tetragonal ordered Mg0.5Cd0.5S(110) in #123, 13.3 Å film | SevenNet-l3i5 (machine-learned potential) | γ_surf 0.25 J/m2
monoclinic yttrium scandium indium nitride (Y2Sc2InN5) in #12, (100) facet, 9.6 Å film | PET-OMat-S (machine-learned potential) | γ_surf 2.42 J/m2
cubic cesium potassium tin chloride (CsKSnCl6) in #216, (110) facet, 7.4 Å film | PBE | γ_surf 0.06 J/m2
tetragonal ordered Hf0.5Zr0.5N(110) in #123, 4.5 Å film | PW91 (remark: doubtful: it includes the strain energy of another functional's geometry) | γ_surf 1.40 J/m2
InAl2P2As in P3m1, (11-20) surface, 8.0 Å film | MACE-MPA-0 (machine-learned potential) | γ_surf 0.62 J/m2
orthorhombic vanadium tungsten nitride (VWN2) in #44, (100) facet, 9.8 Å film | vdW-DF-C09 (remark: doubtful: it includes the strain energy of another functional's geometry) | γ_surf 3.31 J/m2